formula; space group; system; theory; remark; result; measured
rubidium chloride RbCl; R3m, no. 160; Se_Cl center (site 2 of 2), site fraction 1/14; ωB97X; doubtful; theoretical largest energy gap near the Fermi level 6.623 eV; undoped RbCl (Fm-3m): band gap 8.29 eV
hafnium tin oxide HfSn3O8; Cm, no. 8; neutral O_i center, 36-atom supercell; N12-SX; -; "theoretical largest energy gap near the Fermi level 4.252 eV; theoretical occupied-unoccupied gap 4.252 eV"; -
rubidium strontium calcium arsenide Rb2SrCaAs2; P-4m2, no. 115; neutral V_Sr center, 24-atom supercell; PBEsol; -; "theoretical largest energy gap near the Fermi level 0.846 eV; theoretical occupied-unoccupied gap 0.000 eV"; -
calcium fluoride CaF2; Fm-3m, no. 225; Cr_Ca center, site fraction 1/8; r2SCAN+rVV10; doubtful; theoretical largest energy gap near the Fermi level 3.064 eV; undoped CaF2 (Fm-3m): band gap 12.2 eV